Calculated properties

Task: estimate the r²SCAN+rVV10 result for the reaction Ru(dmbd)(CO)3 → Ru(dmbd)(CO)2* + CO (Ru(dmbd)(CO)3 = tricarbonyl(2,3-dimethylbutadiene)ruthenium) on methylated a-SiO₂ (SiOCH model) with 2.8 Si-CH₃ and 1.4 OH per nm² (1.45 nm² cell) (remark: one patch of a glass that a learned potential made; the slab may have a lower form).
Answer: Ru-O distance at the transition state (a bond that the reaction forms) 2.64 Å, Ru-C distance at the transition state (a bond that the reaction breaks) 2.55 Å and lower bound on the transition state's imaginary frequency 97 cm-1

Task: estimate the harmonic transition-state theory on r²SCAN+rVV10//rev-vdW-DF2 result for the decomposition of surface-bound SiFCH₃ to surface-bound CH₃ and SiF on silicon-terminated CoSi₂(111) (remark: the same calculation in rev-vdW-DF2 missed its lab check on barriers).
Answer: log10 of the forward rate constant in s⁻¹ (200 °C) -2.0, log10 of the forward rate constant in s⁻¹ (300 °C) 0.5, log10 of the forward rate constant in s⁻¹ (400 °C) 2.3 and log10 of the backward rate constant in s⁻¹ (300 °C, per site at unit coverages) 0.4

Task: estimate the PBEsol ΔSCF on r²SCAN+rVV10 geometries result for a C atom (in C6H17HfN2O; bonded to 2 H, N and C; one of 2 alike) of the adsorbed product of the step O-Hf(NEtMe)3* + H2O → O-Hf(NEtMe)2(OH)* + HNEtMe (earlier: Hf(NEtMe)4 binds at O-H and loses NEtMe as HNEtMe) on OH-terminated m-HfO₂(001) (7.6 bridging OH nm⁻²) (coverage 0.95 per nm²) (remark: not checked against measurements; the product may have lower forms).
Answer: core-level C 1s binding-energy shift (relative to C bonded to 2 H, N and C in gaseous Hf(NEtMe)4) -0.52 eV

Q: What does DD-r²SCAN give for germanium on the nitrogen site (Ge(N)) in GaN (net spin 2 μB at charge +1 and 1 μB at charge 0) (remark: such values missed their lab check)?
A: The emission width at 0 K (electron capture at charge +1) is 0.39 eV and the emission width at 0 K (hole capture at charge 0) is 0.38 eV.

Q: What does HSE06 on r²SCAN geometries give for an In atom (bonded to 5 O; 3.35 Å from the defect) at an O vacancy holding one H (charge -1; as H on metal; the missing O was bonded to 1 In, 1 Ga and 2 Zn; nearest metals Zn at 1.9 Å, Ga at 1.9 Å, In at 2.3 Å, Zn at 2.4 Å and Ga at 3.5 Å) in amorphous InGaZnO₄ with a low mass density of 5.53 g cm⁻³ (remark: such values missed their lab check, which had only other elements; a learned potential made the glass; it may ionize in a larger cell; metals trap two of the electrons, and in HSE06 such forms are almost never as stable as charge +1)?
A: The quadrupole coupling C_Q of ¹¹⁵In is -100 MHz.

Task: estimate the ωB97X-D3(BJ) result for the gas-phase ligand exchange Ta(CH3)3Cl2 + AlH3 → TaH(CH3)3Cl + AlH2Cl.
Answer: Ta-Cl distance (reacting bond in the first reactant) 2.33 Å, Ta-Cl Mayer bond order (reacting bond in the first reactant) 1.11, Hirshfeld charge on the Ta in the first reactant 0.68 e, Al-H distance (reacting bond in the second reactant) 1.59 Å, Al-H Mayer bond order (reacting bond in the second reactant) 0.95 and Hirshfeld charge on the Al in the second reactant 0.49 e

Task: estimate the optB88-vdW//rev-vdW-DF2 result for SiH₃SiHSiH₃ adsorbed on tetragonal MoSi₂(110) with mixed Mo/Si termination (remark: the same calculation in rev-vdW-DF2 missed its lab check; an adsorbate has partly split; some starts fell apart, so it may be short-lived).
Answer: formation energy (against SiH4(g) and H2(g)) -2.55 eV

Q: What does rev-vdW-DF2 give for BI₃(ads) → BI₂(ads) + I(ads) on the Mo(111) surface (remark: this method missed its lab check; no saddle was found on the path; a reactant or product has no intact minimum; further bonds break past the saddle)?
A: The energy of the proposed path's top above the adsorbed reactant is 0.02 eV and the energy of the proposed path's top relative to the gas-phase reactant is -2.41 eV.

Task: estimate the r²SCAN+rVV10 result for one N2 molecule in amorphous-phase ZrO₂ (at one cell's bottleneck, in a ring of 5 Zr and 5 O atoms, centred 1.2 Å from the nearest atom of the undisturbed glass, closest contact N to O 2.21 Å) (remark: not checked against measurements; a learned potential made the glass; bonds of the glass change; for the intact gas, which may also react with the glass).
Answer: barrier to permeation (highest point of the easiest path through the glass, relative to the free gas) 4.82 eV, barrier to diffusion (highest point of the easiest path through the glass, relative to the lowest site) 3.86 eV and zero-point correction to the barrier to permeation 0.07 eV

Task: estimate the detailed balance with unit sticking on optB88-vdW//rev-vdW-DF2 result for Ru(101̄5) with adsorbed CH₃C(O)NCH₂ (remark: the same calculation in rev-vdW-DF2 missed its lab check on binding energies).
Answer: log10 of the desorption rate constant in s⁻¹ (200 °C) -15.1, log10 of the desorption rate constant in s⁻¹ (300 °C) -9.3 and log10 of the desorption rate constant in s⁻¹ (400 °C) -5.2

Q: What does ωB97M-V/SMD//B3LYP-D4 give for the third transition state in the aqueous cleavage of the Si-H bond of Si(SiH3)(SnH3)(OH)-H (a cluster model of SiGeSn) by OH⁻ (3 further explicit waters, etchant at 1 mol/L, associative path; at this point: H transfer)?
A: The intrinsic atomic orbital charge on the central Si is 1.04 e and the intrinsic atomic orbital charge on the leaving H is -0.42 e.

Task: estimate the rev-vdW-DF2//r²SCAN+rVV10 result for bis(cyclopentadienyl)ruthenium adsorbed on a full inhibitor layer of aniline (bound by aniline → C6H6N* + ½ H2; 5.4 per nm²), less one molecule per cell, on Cu(111) (clean surface) (1.48 nm² cell) (remark: not checked against measurements).
Answer: molecular adsorption energy (negative if bound) -0.54 eV

Q: What does r²SCAN+rVV10 give for fluorinated wurtzite ZnO(0001) (5.6 bridging F/nm²) after adsorption of 3.7 HF/nm² (1.08 nm² cell) (remark: a rebuilt layer, which a real surface needn't reach; the polar slab has an unscreened field)?
A: The number of broken back bonds in the cell is 9.

Task: estimate the ωB97M-V//ωB97X-D3(BJ) result for gaseous Ir(cod)⁻ (triplet, anion of: (1,5-cyclooctadiene)iridium).
Answer: electronic energy of the singlet relative to the triplet 0.20 eV

Q: What does r2SCAN meta-GGA give for an O atom (bonded to 4 In; 2.73 Å from the defect) at an O vacancy holding two H (charge 0; as two H on metals; the missing O was bonded to 4 In; nearest metals In at 2.0 Å, In at 2.1 Å, In at 2.9 Å, In at 3.2 Å and In at 3.6 Å) in amorphous In2O3 (remark: not checked against measurements; a learned potential made the glass; the structure isn't a minimum in HSE06; with the core hole its sign may differ)?
A: The initial-state O 1s binding-energy shift (relative to its element's mean in the defect-free film) is 0.49 eV and the initial-state O 1s binding-energy shift (relative to the same atom without the defect) is -0.02 eV.

Task: estimate the r²SCAN+rVV10 result for w-GaN:Sc with Sc at 41.7% of cation sites ((0001) film at -2% biaxial strain, one quasi-random Ga28Sc20N48 cell) (remark: not checked against measurements).
Answer: lattice constant a 3.266 Å and lattice constant c 5.305 Å

Task: estimate the B3LYP-D4/C-PCM result for the first transition state encountered when aqueous F⁻ breaks the Si-O bond of Si(OH)₃-OSi(OH)F₂ (a cluster representing SiO₂) (3 further explicit waters, etchant at 1 mol/L, associative path; at this point: Si-F forms).
Answer: Si-O distance (bond to the leaving group) 1.664 Å, magnitude of the imaginary frequency 179 cm-1, Si-F distance (forming bond) 2.301 Å and angle between the forming bond and the bond to the leaving group 175 degrees

Task: estimate the GGA-PBEsol result for the band of the rock of CH3 bonded to C (mixed with the C-C stretch of CH3 bonded to C; N-C stretch of CH3 bonded to N; the 3rd highest in wavenumber of 4 such; 2 modes per cell) at the reacting site after the step Hf(NEtMe)4 → Hf(NEtMe)3* + NEtMe* on bare Si(100), with buckled dimers (p(2×2)) (1.2 nm² cell) (remark: not checked against measurements; the product may have lower forms; rough, from few k-points).
Answer: infrared intensity (per cell, summed over both in-plane directions) 160 km/mol

Q: What does a collision-limit estimate on ωB97M(2)//PBE0-D3(BJ) give for the gas-phase reaction W(CF3)F5 → WF5 + CF3 (remark: not checked against measurements)?
A: The log10 of an upper bound on the high-pressure rate constant in s⁻¹ (200 °C) is 1.1, the log10 of an upper bound on the high-pressure rate constant in s⁻¹ (300 °C) is 4.4 and the log10 of an upper bound on the high-pressure rate constant in s⁻¹ (400 °C) is 6.7.

Task: estimate the r2SCAN meta-GGA result for a Si dangling bond (backed by two Si and one O) near the interface of HfO2/SiO2 on Si(001) (0.5 Å into the Si from interface 4, the lower (001) face of Si against SiO2, total charge +1, reaction: Si-H → bare Si + H in a nearby bond) (remark: one path at one site in one model; the same calculation in HSE06 missed its lab check).
Answer: reverse barrier 0.87 eV

Q: What does RPBE//rev-vdW-DF2 give for the reaction MoO(NH)* → MoO* + NH* on Mo/N-terminated β-Mo2N(001)?
A: The activation barrier from the adsorbed reactant is 1.81 eV.

Q: What does transition-state theory on HSE06-D3(BJ)//r²SCAN+rVV10 give for the reaction N-H* + HfCl4 → N-HfCl3* + HCl at a full inhibitor layer of benzenethiol (bound by PhSH + NH2* → C6H5S* + NH3; 3.4 per nm²) on amorphous Si3N4 with 4.3 NH2 and 4.3 NH per nm² (1.16 nm² cell, gas at 10 Pa) (remark: not checked against measurements; its edge-sharing tetrahedra may be unusually reactive; one patch of a glass that a learned potential made; the slab has a lower form; with estimated vibrations)?
A: The log10 of the net rate per site in s⁻¹, ignoring competing reactions (150 °C) is -15.1, the log10 of the net rate per site in s⁻¹, ignoring competing reactions (250 °C) is -12.6 and the log10 of the net rate per site in s⁻¹, ignoring competing reactions (350 °C) is -10.9.

Task: estimate the rev-vdW-DF2 result for SiH3 adsorbed on Ni/Si-terminated NiSi(010) (axes b < a < c) (remark: a pose with a barely broken bond is lower; some starts fell apart, so it may be short-lived).
Answer: shortest bond from adsorbate Si to surface Si 2.38 Å, shortest bond from adsorbate Si to surface Ni 2.56 Å, shortest bond from adsorbate H to surface Ni 1.63 Å and longest Si-H bond length within the adsorbate 1.62 Å

Q: What does PBEsol + spin-orbit coupling + Boltzmann transport give for P-3m1 Pt2Al3(01-12) with a flat, clean surface (primitive surface cell) (remark: the same calculation in r2SCAN missed its lab check on pure metals)?
A: The diffuseness 1 - p of electron scattering (share of drift momentum lost, 0 if specular) is 0.547, the added resistivity times thickness per surface of a thick film (averaged over current directions) is 16.32 μΩ cm nm, the added resistivity times thickness per surface of a thick film (current along [2-1-10]) is 2.63 μΩ cm nm, the added resistivity times thickness per surface of a thick film (current along [01-1-1]) is 30.16 μΩ cm nm, the diffuseness 1 - p of electron scattering (share of drift momentum lost, 0 if specular) (before relaxation) is 0.527 and the added resistivity times thickness per surface of a thick film (if it were fully diffuse) is 29.85 μΩ cm nm.